Computed values

Q: What does CHGNet 0.3.0 (machine-learned potential) give for stannite-type CZTS (+0.8% biaxial strain in the (001) plane)?
A: The strain energy is 0.318 meV atom⁻¹ and the ⟨σ_∥⟩ (tension positive) is 0.259 GPa.

Task: estimate the GGA-PBEsol result for a freestanding sheet of CdMgCl4 (+2% uniaxial strain in its plane, at right angles to a shortest lattice vector).
Answer: strain energy 1.118 meV atom⁻¹ and uniaxial stress as force per unit width (positive for tension) 0.622 N/m

Task: estimate the GGA-PBE result for rhombohedral B5AlN6 (R3, #146) (-1% uniaxial strain along [0001]).
Answer: strain energy 1.486 meV atom⁻¹ and uniaxial normal stress (compression negative) -6.811 GPa

Q: What does GGA-PBEsol give for cubic rubidium hexafluorosilicate (Rb2SiF6) (Fm-3m, #225) (+0.5% uniaxial strain along [111])?
A: The strain energy is 0.022 meV atom⁻¹ and the uniaxial normal stress (compression negative) is 0.155 GPa.

Task: estimate the GGA-PBEsol result for monoclinic Na2H2OTe (Pm, #6) (-2% uniaxial strain along [010]).
Answer: strain energy 0.956 meV atom⁻¹ and uniaxial normal stress (compression negative) -0.777 GPa

Task: estimate the PET-OMAD-S (machine-learned potential) result for Pt2Mo-type Ni2V (Immm, #71) (-0.5% biaxial strain in the (100) plane).
Answer: strain energy 0.723 meV atom⁻¹ and ⟨σ_∥⟩ (tension positive) -2.057 GPa

Q: What does GGA-PBEsol give for rhombohedral Pb3Ge3WO12 (R3, #146) (+2% biaxial strain in the (0001) plane)?
A: The strain energy is 1.770 meV atom⁻¹ and the ⟨σ_∥⟩ (tension positive) is 0.969 GPa.

Q: What does PET-OMAD-S (machine-learned potential) give for α-molybdenum disilicide (I4/mmm, #139) (+1.6% uniaxial strain along [110], other dimensions held)?
A: The strain energy is 4.167 meV atom⁻¹ and the uniaxial normal stress (compression negative) is 6.195 GPa.